First-principles data

Within DFT (LDA), Y2H2SOSe2 [Pm] (remark: doubtful: the cell and its end members may not have kept one structure) is found to have a formation energy referenced to the P21/m phases of YHOSe and YHSSe of 96.69 meV/atom.